AlCl3, two-dimensional crystal by r²SCAN (remark: without LO-TO splitting) -> top optical phonon 494 cm⁻¹
hcp Al, +4.5% shear strain between [1-100] and [11-20] by GGA-PBE (remark: without LO-TO splitting) -> top optical phonon 309 cm⁻¹